DFT results

ordered AlP0.5As0.5 in P-4m2, at p = 2 GPa by DFT (PBEsol) => volume 21.1 Å³ per atom
BaLaIr in P3m1 by TPSS => volume 38.1 Å³ per atom
SnGe2SiO8 in P2/m by MACE-MPA-0 (machine-learned potential) => shear modulus (Hill average) 124.4 GPa, Young's modulus (Hill average) 312.1 GPa, Poisson's ratio (Hill average) 0.255, longitudinal speed of sound in a polycrystal 8.059 km/s, transverse speed of sound in a polycrystal 4.623 km/s, elastic Debye temperature 710.0 K
MoNb2W3 in P4/mmm by HISS+SOC => calculated band gap 0.00 eV
Bi2AsN in P4/mmm by HISS => density of states within about 0.2 eV of the Fermi level 0.140 states/eV per atom, shear modulus (Hill average) 54.66 GPa, Young's modulus (Hill average) 137.8 GPa, elastic constant C11 167.6 GPa, elastic constant C12 85.77 GPa, elastic constant C13 33.24 GPa
CaCdBi in I4/mmm by optB86b-vdW => volume 28.0 Å³ per atom
ordered PbSe0.5Te0.5 in Pmm2, +1.6% uniaxial strain parallel to [010] by PET-MAD-S 1.6 (machine-learned potential) => lowest optical phonon at the zone centre (negative if imaginary) -54.14 cm⁻¹
ZrNbSiC in P63mc, on the lattice of ZrNbAlC by DFT (PBEsol) => resistivity at 300 K 25.7 μΩ cm
Sc2ZnAl in Fm-3m by DFT (PBEsol) => density of states within about 0.2 eV of the Fermi level 0.628 states/eV per atom, mean Fermi velocity 3.380 10⁵ m/s, Drude plasma energy (mean over directions) 3.361 eV, resistivity times mean free path, ρλ (mean over directions) 16.59 10⁻¹⁶ Ω m²
Hf2TiN2 in C2/m by HSE12+SOC => calculated band gap 0.00 eV
Cd4S3Se in Cm by DFT (PBEsol) (remark: doubtful) => static dielectric constant 10.0
Y3Rh2Ag in P4/mmm by MACE-MPA-0 (machine-learned potential) => volume 21.8 Å³ per atom